Calculated properties

AlSe (P63/mmc), (0001) surface / band alignment (HSE06, as a correction to r2SCAN+rVV10) / CBM energy above the H⁺/H₂ level at pH 7 (HSE06) 0.05 eV / HSE06 driving force for water oxidation at pH 7 0.34 eV / min(HER margin, OER margin) at pH = 7 (HSE06, most stable surface) 0.05 eV
(111) LaAsTe surface (Pnma, #62) / band alignment (HSE06, as a correction to r2SCAN+rVV10) / CBM energy above the H⁺/H₂ level at pH 7 (HSE06) 0.25 eV / HSE06 driving force for water oxidation at pH 7 -1.04 eV / min(HER margin, OER margin) at pH = 7 (HSE06, most stable surface) -1.04 eV
PtAsS (Pbcn), (100) surface / band alignment (HSE06, as a correction to r2SCAN+rVV10) / CBM energy above the H⁺/H₂ level at pH 7 (HSE06) -0.09 eV / HSE06 driving force for water oxidation at pH 7 0.92 eV / min(HER margin, OER margin) at pH = 7 (HSE06, most stable surface) -0.09 eV
ZnAlSbTe (R3m), (11-20) surface, against: water / band alignment (HSE06, as a correction to r2SCAN+rVV10) / CBM energy above the H⁺/H₂ level at pH 7 (HSE06) 0.79 eV / HSE06 driving force for water oxidation at pH 7 -0.06 eV / min(HER margin, OER margin) at pH = 7 (HSE06, most stable surface) -0.06 eV